Simulation summary

UBa2Cs2S6 in C2/m, at a temperature of 300 K / r2SCAN+rVV10 / median free path (heat carriers) 13 nm / median speed (heat carriers) 1.5 km/s / median lifetime (heat carriers) 8.3 ps
Bi2SrBaO6 in P2_1, at a temperature of 300 K / r²SCAN / median free path (heat carriers) 19 nm / median speed (heat carriers) 2.4 km/s / median lifetime (heat carriers) 7.2 ps
alpha-CaSiN2, at a temperature of 600 K / r²SCAN / median free path (heat carriers) 6.3 nm / median speed (heat carriers) 3.6 km/s / median lifetime (heat carriers) 1.5 ps
Na3Ca3GaP4 in P63mc, at 600 K / r²SCAN / median free path (heat carriers) 14 nm / median speed (heat carriers) 3.0 km/s / median lifetime (heat carriers) 4.9 ps
CoNiCaF6 in P4_2nm, at a temperature of 300 K / r2SCAN+U / median free path (heat carriers) 9.2 nm / median speed (heat carriers) 2.7 km/s / median lifetime (heat carriers) 2.8 ps
Ni4ZrHf2Sb4 in I-42m, at a temperature of 600 K / r²SCAN / median free path (heat carriers) 43 nm / median speed (heat carriers) 2.6 km/s / median lifetime (heat carriers) 12 ps
Pt4TiHf2Sb4 in I-42m, at a temperature of 600 K / r²SCAN / median free path (heat carriers) 55 nm / median speed (heat carriers) 2.1 km/s / median lifetime (heat carriers) 21 ps
Al2Zn5S8 in I-4m2, at a temperature of 300 K / r²SCAN / median free path (heat carriers) 180 nm / median speed (heat carriers) 3.0 km/s / median lifetime (heat carriers) 49 ps
Mg2ZnO3 in Cmc21, at 300 K / r²SCAN / median free path (heat carriers) 110 nm / median speed (heat carriers) 3.5 km/s / median lifetime (heat carriers) 29 ps
Ti8ON7 in Fm-3m, at 600 K / r²SCAN / median free path (heat carriers) 94 nm / median speed (heat carriers) 5.3 km/s / median lifetime (heat carriers) 14 ps
TaAlSrO5 in C2/c, at a temperature of 300 K / r²SCAN / median free path (heat carriers) 20 nm / median speed (heat carriers) 3.1 km/s / median lifetime (heat carriers) 5.9 ps
PrSc3(BO3)4 in C2/c, at 300 K / r²SCAN / median free path (heat carriers) 7.0 nm / median speed (heat carriers) 2.5 km/s / median lifetime (heat carriers) 3.1 ps
Sr2ZnS3 in Pnma, at 300 K / r²SCAN / median free path (heat carriers) 20 nm / median speed (heat carriers) 2.4 km/s / median lifetime (heat carriers) 7.4 ps
Mg3InGaO6 in R3m, at 300 K / r²SCAN / median free path (heat carriers) 49 nm / median speed (heat carriers) 3.4 km/s / median lifetime (heat carriers) 15 ps
SrSnSi3O9 in P-6c2, at 300 K / r²SCAN / median free path (heat carriers) 33 nm / median speed (heat carriers) 3.3 km/s / median lifetime (heat carriers) 9.8 ps
Al2AuCuTe4 in I-4, at a temperature of 300 K / r2SCAN+rVV10 / median free path (heat carriers) 31 nm / median speed (heat carriers) 1.5 km/s / median lifetime (heat carriers) 22 ps